According to r²SCAN+rVV10, the reaction O-[C3H9Si]* + InMe3 → O-InMe2* + [C3H9Si]Me (InMe3 = trimethylindium) at a full inhibitor layer of (dimethylamino)trimethylsilane (bound by SiMe3(NMe2) + H* → SiC3H9* + C2H7N; 2.8 per nm²) on amorphous SiO2 with 4.1×10¹⁴ OH/cm² (1.45 nm² supercell) (remark: one patch of a glass that a learned potential made; the slab has a lower form) has a reacting Si-C distance at the transition state of 2.35 Å, a reacting In-O distance at the transition state of 2.42 Å, a reacting Si-O distance at the transition state of 1.93 Å and a reacting In-C distance at the transition state of 2.33 Å.